Simulation summary

compound, symmetry, functional, result
SrCaIrSi, R3m, r²SCAN+rVV10, average Bader volume per Sr atom 30.4 Å^3; average Bader volume per Ca atom 31.6 Å^3; average Bader volume per Ir atom 36.4 Å^3; average Bader volume per Si atom 18.3 Å^3
RbLaPuBr6, P-31c, r²SCAN+rVV10 shifted to the HSE06 gap, refractive index extrapolated to infinite wavelength 1.90; ε_inf 3.61; real part of the complex refractive index at 589 nm 1.90; double refraction at long wavelengths 0.203; double refraction for 589 nm light 0.258; direct-transition absorption onset at α = 1 × 10⁴ cm⁻¹ 1.60 eV
HgPtTeO6, P-31c, DFT (r2SCAN), "theoretical direct gap Eg,dir with spin-orbit coupling included 1.15 eV"
BaMnIrO6, P312, r²SCAN+U, density-of-states mass of conduction electrons 5.2 m_0; effective conduction band density of states (300 K) 3e+20 cm^-3; E(next same-spin CB) − E(lowest CB) 0.46 eV; hole mass 3.0 m_0; hole DOS mass mdh 4.7 m_0; 300 K effective density of valence-band states NV 2.6e+20 cm^-3
RbNaHfBr6, P-31c, r²SCAN+rVV10, closest Hf–Br contact distance 2.62 angstrom; closest Na–Br contact distance 2.92 angstrom; closest Rb–Br contact distance 3.36 angstrom
tetragonal Fe₂TiGe, P4/mmm, DFT (r2SCAN), occupation n_4p per Ge atom 3.4; EF-referenced center of mass of the occupied Ge 4p partial DOS -3.62 eV
ZrSi2-type hafnium disilicide, -, DFT (r2SCAN), ⟨q_Bader⟩(Hf) 1.45 e; ⟨q_Bader⟩(Si) -0.73 e
CuMn2F9, P-3m1, hybrid DFT (HSE06), max abs(m) in Mn atomic spheres 3.03 Bohr magnetons; max abs(m) in Cu atomic spheres 0.92 Bohr magnetons
hexagonal CoIr₃, P6₃/mmc, DFT (r2SCAN), density of states at the Fermi level 0.84 per eV per atom
triclinic C₃₀H₃₂N₂, P1̄, r²SCAN+rVV10, average Bader volume per C atom 10.5 Å^3; average Bader volume per H atom 6.9 Å^3; average Bader volume per N atom 11.3 Å^3
orthorhombic Y₂RhIrAl₄, Amm2, DFT (r2SCAN), occupation n_4d per Y atom 2.0; EF-referenced center of mass of the occupied Y 4d partial DOS -2.47 eV; occupation n_4d per Rh atom 8.5; EF-referenced center of mass of the occupied Rh 4d partial DOS -2.84 eV; occupation n_5d per Ir atom 8.2; EF-referenced center of mass of the occupied Ir 5d partial DOS -3.02 eV
La4VOSe6, P63mc, DFT (r2SCAN), density-of-states mass of conduction electrons 5.7 m_0; effective conduction band density of states (300 K) 3.4e+20 cm^-3; E(next same-spin CB) − E(lowest CB) 0.00 eV; hole mass 3.2 m_0; hole DOS mass mdh 5.3 m_0; 300 K effective density of valence-band states NV 3e+20 cm^-3
LiTiF4, Cmmm, r²SCAN+U, maximum spin moment within an atomic sphere 0.69 Bohr magnetons
cubic TiCrFeAl, F4̄3m, DFT (r2SCAN), density-of-states mass of conduction electrons 3.9 m_0; effective conduction band density of states (300 K) 1.9e+20 cm^-3; E(next same-spin CB) − E(lowest CB) 0.33 eV; separation between the spin-up and spin-down conduction band minima 0.39 eV; hole mass 0.72 m_0; hole DOS mass mdh 0.92 m_0
RbNa2Ge17, Fd-3m, DFT (r2SCAN), imaginary part of the interband dielectric function at 0.5 eV 48; imaginary part of the interband dielectric function at 0.75 eV 19; imaginary part of the interband dielectric function at 1 eV 7.4; imaginary part of the interband dielectric function at 1.25 eV 3.5; imaginary part of the interband dielectric function at 1.5 eV 2.2; imaginary part of the interband dielectric function at 2 eV 3.2
rhombohedral SrSnS₃, R3̄, r²SCAN+rVV10 shifted to the HSE06 gap, direct-transition absorption onset at α = 1 × 10⁴ cm⁻¹ 2.95 eV; theoretical absorption onset energy minus bandgap 0.37 eV; direct-transition absorption onset at α = 10 × 10⁴ cm⁻¹ 3.11 eV; direct optical absorption coefficient α at λ = 589 nm 0.00 per μm; limiting efficiency of a 0.5-micrometre-thick solar cell based on the direct absorption spectrum 5.2 %